First-principles data

barium copper indium selenide BaCuInSe3 (Cmcm)
functional: r²SCAN+rVV10 shifted to the HSE06 gap
n (E ∥ a, λ = 589 nm): 3.53
refractive index along the b axis at 589 nm: 2.90
c-axis refractive index at 589 nm: 3.36

potassium uranium vanadium oxide K6U5V2O23 (P21/c)
functional: r²SCAN shifted to the HSE06 gap with spin–orbit coupling
RI at 589 nm (3° from the c axis): 1.89
refractive index (589 nm, nearly ⊥ bc plane): 1.95
refractive index along the b axis at 589 nm: 1.98

iron(IV) fluoride (P212121)
functional: r²SCAN+U shifted to the HSE06 gap
n (E ∥ a, λ = 589 nm): 2.00
refractive index along the b axis at 589 nm: 1.99
c-axis refractive index at 589 nm: 1.96

barium thulium silver selenide BaTmAgSe3 (Cmcm)
functional: r²SCAN+rVV10 shifted to the HSE06 gap
n (E ∥ a, λ = 589 nm): 2.80
refractive index along the b axis at 589 nm: 2.71
c-axis refractive index at 589 nm: 2.77